DFT results

[r2SCAN+rVV10] an adatom of Se on free-standing monolayer GeSe (puckered) (remark: not checked against measurements): formation energy when neutral (from solid Se) = 0.22 eV, formation energy when neutral (Ge-rich) = 0.39 eV, formation energy when neutral (Se-rich) = 0.22 eV
[rev-vdW-DF2] an adatom of O on free-standing monolayer 2H-WS2 (remark: not checked against measurements): formation energy when neutral (from O2 gas) = -0.42 eV
[r2SCAN+rVV10] Ga-substitutional Sn in freestanding ML GaTe (remark: a lower bound, as the guest's own compounds aren't counted; not checked against measurements): formation energy when neutral (Ga-rich, with Sn from α-Sn) = 1.41 eV, formation energy when neutral (Te-rich, with Sn from α-Sn) = 0.69 eV
[rev-vdW-DF2] free-standing 2H-MoTe2 monolayer with Mn at the Mo site (remark: its spin or shape changed in this method; a lower bound, as the guest's own compounds aren't counted; not checked against measurements): formation energy when neutral (Mo-rich, with Mn from α-Mn) = 1.05 eV, formation energy when neutral (Te-rich, with Mn from α-Mn) = 0.51 eV
[DFT-HSE06] Sn on Se's site in free-standing monolayer 1T-PtSe2 (remark: a hybrid suits the metal reservoir poorly; not checked against measurements): formation energy when neutral (from α-Sn and solid Se) = 1.62 eV
[DFT-HSE06] substrate-free 1L 2H-MoSe2 with one Si adatom (remark: the same atoms are lower as another defect; not checked against measurements): formation energy when neutral (from diamond-structure Si) = 3.54 eV
[rev-vdW-DF2] freestanding 1T-PtS2 monolayer with one Ni adatom (remark: the same atoms are lower as another defect; not checked against measurements): formation energy when neutral (from fcc Ni) = 1.69 eV
[rev-vdW-DF2] substrate-free 1L h-BN with one adsorbed K atom (remark: not checked against measurements): formation energy when neutral (from bcc K) = 0.63 eV
[r2SCAN+rVV10] Se monovacancy in a freestanding 2H-phase WSe2 monolayer (remark: not checked against measurements): formation energy when neutral (from solid Se) = 2.90 eV, formation energy when neutral (W-rich) = 2.09 eV, formation energy when neutral (Se-rich) = 2.90 eV
[rev-vdW-DF2] free-standing 2H-MoS2 monolayer with Al at the S site (remark: a lower bound, as the guest's own compounds aren't counted; not checked against measurements): formation energy when neutral (Mo-rich, with Al from fcc Al) = 2.29 eV, formation energy when neutral (S-rich, with Al from fcc Al) = 3.62 eV
[DFT-HSE06] vanadium on Hf's site beside a vacancy of S in free-standing monolayer 1T-HfS2 (remark: a hybrid suits the metal reservoir poorly; a lower bound, as the guest's own compounds aren't counted; not checked against measurements): formation energy when neutral (Hf-rich, with V from bcc V) = 1.36 eV, formation energy when neutral (S-rich, with V from bcc V) = -1.30 eV
[DFT-HSE06] monolayer puckered GeS (free-standing) containing Sb_Ge (remark: a lower bound, as the guest's own compounds aren't counted; not checked against measurements): formation energy when neutral (Ge-rich, with Sb from solid Sb) = 1.15 eV, formation energy when neutral (S-rich, with Sb from solid Sb) = 0.71 eV